Calculated properties

compound; space group; system; theory; remark; energy of formation [eV]
MnMoNbTa; #216; neutral Mn_Mo defect, 32-atom supercell, referenced to the pure elements; DFT-LDA; doubtful: it includes the strain energy of another functional's geometry; 0.19
Cd2Hg3S3Se2; Imm2; neutral Hg vacancy (site 3 of 3), 30-atom cell, from the pure elements; GGA-PBEsol; -; 2.51
CdAg2GeTe4; #82; neutral Vac_Ag defect (site 1 of 2), 32-atom supercell, referenced to the pure elements; DFT-LDA; doubtful: it includes the strain energy of another functional's geometry; 0.74
W8Ta; #139; neutral Vac_W defect (next to 2 Ta and 6 W), 27-site supercell, μ_Ta at the Ta-rich limit; HSE; doubtful: it includes the strain energy of another functional's geometry; 4.48